Simulation summary

Q: What does DFT-HSE06 give for a neutral B-on-Co antisite defect in MgScCo4B4 (P4/mmm, tetragonal) (simulation box of 40 atoms)?
A: The density of states within about 0.4 eV of the Fermi level is 0.312 states/eV per atom.

Task: estimate the OFR2 result for the neutral C interstitial in NiHfP2 (P4/nmm, tetragonal) (simulation box of 32 atoms) (remark: doubtful: the average over energy may be far from the value at the Fermi level itself, and can even change the other way).
Answer: density of states within about 0.4 eV of the Fermi level 0.405 states/eV per atom